an optimally tuned hybrid (PBE-based, with a spin-orbit correction) predicts that zirconium chloronitride (space group R$\bar{3}$m, No. 166) has a theoretical optimally tuned hybrid-functional separation between the lowest direct gap and the fundamental gap of 0.44 eV.
an optimally tuned hybrid (PBE-based, with a spin-orbit correction) gives defect chalcopyrite cadmium indium telluride a theoretical optimally tuned hybrid-functional separation between the lowest direct gap and the fundamental gap of 0.00 eV.